Calculated properties

PBEsol run on VRu₄Ge₃ [#139], (100)-oriented surface, 4.2 Å thick layer finished: specific surface energy = 1.71 J/m²
PET-OMat-S (machine-learned potential) run on Sc2Co2Zn [Immm], (100) surface, 11.8 Å film finished: specific surface energy = 1.52 J/m²
HISS run on CaMgSb [#139], (100)-oriented surface, 4.4 Å thick layer (remark: doubtful: it includes the strain energy of another functional's geometry) finished: specific surface energy = 0.73 J/m²
PBEsol run on CsNa2TaS4 [I-42m], (100) surface, 7.2 Å film finished: specific surface energy = 0.20 J/m²
r²SCAN run on Ga₄AlP₃Sb₂ [#8], (010)-oriented surface, 4.0 Å thick layer finished: specific surface energy = 0.56 J/m²
HSE06 run on Zr₅MoRh₄ [#123], (101)-oriented surface, 12.9 Å thick layer (remark: doubtful: it includes the strain energy of another functional's geometry) finished: specific surface energy = 2.31 J/m²
PET-OMAD-S (machine-learned potential) run on In2Al3P5 [R3m], (11-20) surface, 4.0 Å film finished: specific surface energy = 0.71 J/m²
HSE06 run on YAgSe₂ [#113], (001)-oriented surface, 8.6 Å thick layer finished: specific surface energy = 0.42 J/m²
vdW-DF3-opt1 run on CaInF₆ [#225], (001)-oriented surface, 8.6 Å thick layer (remark: doubtful: it includes the strain energy of another functional's geometry) finished: specific surface energy = 0.32 J/m²
HSE06 run on Ba2MgF6 [P-3m1], (10-10) surface, 14.9 Å film finished: specific surface energy = 0.60 J/m²
PET-OMAD-S (machine-learned potential) run on ZrNbSi [#62], (010)-oriented surface, 5.4 Å thick layer finished: specific surface energy = 2.44 J/m²
PBEsol run on barite (barium sulfate), (001)-oriented surface, 10.7 Å thick layer finished: specific surface energy = 0.35 J/m²
optPBE-vdW run on In2S3 [R-3c], (11-20) surface, 6.6 Å film finished: specific surface energy = 0.54 J/m²
PET-OMAD-S (machine-learned potential) run on Ba2SH2 [P-3m1], (10-11) surface, 10.2 Å film finished: specific surface energy = 0.69 J/m²
HSE06 run on Mg₃La [#194], (0001)-oriented surface, 10.5 Å thick layer (remark: doubtful: it includes the strain energy of another functional's geometry) finished: specific surface energy = 0.76 J/m²
LDA run on ZrTi₂C₃ [#139], (110)-oriented surface, 4.4 Å thick layer (remark: doubtful: it includes the strain energy of another functional's geometry) finished: specific surface energy = 2.06 J/m²